DFT results

We ran r²SCAN+rVV10 on one Kr atom in OSG network (SiCOH) of composition Si27C18O45H54 with 1.5 silicon atoms per CH3 group (remark: not checked against measurements; the glass is a bond-switching model; in some cells one of the path's saddles is unconfirmed, so the barrier may be too low) and found that its barrier to permeation (highest point of the easiest path through the glass, relative to the free gas, median over 5 cells) is 0.25 eV, its barrier to permeation with zero-point energy (highest point of the easiest path through the glass, relative to the free gas, median over 5 cells) is 0.26 eV, its barrier to diffusion (highest point of the easiest path through the glass, relative to the lowest site, median over 5 cells) is 0.50 eV and its barrier to diffusion with zero-point energy (highest point of the easiest path through the glass, relative to the lowest site, median over 5 cells) is 0.50 eV.

When the gas-phase DEA channel HCNH + e⁻ → NH + CH⁻ (parent molecule: iminomethyl radical) is calculated with B2GP-PLYP-D3(BJ)//ωB97X-D3(BJ) (remark: not checked against measurements), the thermochemical threshold energy at 0 K is 5.77 eV.

When the point defect Va_Ga in CuAu-type InGaAs2 (In and Ga in alternate (001) planes (the real alloy is mostly random), charge -3, atom: As with 1 Ga at 2.43 Å and 2 In at 2.60 Å, 2.2 Å from the defect) is calculated with PBEsol ΔSCF on r²SCAN geometries (remark: such values missed their lab check; one k-point can split like atoms by about 0.3 eV), the core-level As 3d binding-energy shift (relative to the perfect crystal) is -1.06 eV.

When the appearance of I⁺ from gaseous SnOI under electron impact (co-products: SnO + 2 e⁻) is calculated with ωB97M-V//ωB97X-D3(BJ) (remark: not checked against measurements), the thermochemical threshold energy at 0 K is 11.08 eV.

When the reactant complex of the gas-phase reaction HN(CH3)2 + SiCl(OSiH3)3 → HCl + Si(OSiH3)3(N(CH3)2) (singlet; second reactant: a molecular model of a chloride; surface modeled: silica) is calculated with ωB97X-D3(BJ), the Si-N distance (bond that the reaction forms) is 3.35 Å and the Si-N Mayer bond order (bond that the reaction forms) is 0.00.

We ran rev-vdW-DF2//r²SCAN+rVV10 on the reaction HF(g) → HF(surface, split or whole) on (111)-oriented bixbyite In2O3 fluorinated to 3.4 bridging F per nm² and then covered with 0.6 adsorbed HF per nm² (1.78 nm^2 surface supercell) (remark: not checked against measurements) and found that its mean reaction energy (from zero up to this coverage) is -1.07 eV.

We ran r²SCAN+rVV10//rev-vdW-DF2 on HCHO* ⟶ HCO* + H* at the Si-terminated (011) facet of IrSi (lattice constants b < a < c) (remark: the same calculation in rev-vdW-DF2 missed its lab check) and found that its activation barrier from the adsorbed reactant is 0.73 eV and its energy of the transition state relative to the gas-phase reactant is -1.44 eV.

We ran scalar-relativistic PBE0 on an isolated neutral P–Sb atom pair (lowest-energy electronic solution found, classical scattering integral over the repulsive part of the pair potential, energy as ECM) (remark: not checked against measurements; the basis may hold a barely bound electron too tightly) and found that its momentum-transfer cross section (at 3000 eV) is 0.615 Å².